Simulation summary

Within r2SCAN, neutral interstitial Hg in CsHgAlF₆ (space group P312, #149) (supercell of 27 atoms) is found to have a calculated widest band gap in the vicinity of the Fermi level of 2.823 eV and a calculated electronic gap between occupied and empty levels of 2.823 eV.
Substitutional Hf on the Y site in YScO₃ (space group Pnma, #62) (1 out of 8) was studied in HSE06, where its ΔE_sub equals 3.06 eV.